First-principles data

## uncovered (0001) face of cobalt, surface Co atom (bonded to H and 9 Co, and to C of the adsorbate; level with the adsorbate-free surface's top heavy atom) beside the adsorbed product of the step NMe2* → MeN=CH2* + H* (earlier: NMe2 is adsorbed alone), coverage 1.19 per nm²
r2SCAN ΔSCF on r2SCAN+rVV10 geometries results
remark: its lab check passed, but had no case like this; the product may have lower forms; about the mean of a spin-split line
Co 2p3/2 core-level shift with respect to the substrate line: -0.07 eV
initial-state contribution to the substrate-referenced cobalt 2p3/2 binding-energy shift: -0.19 eV
screening component of the substrate-referenced cobalt 2p3/2 binding-energy shift: 0.12 eV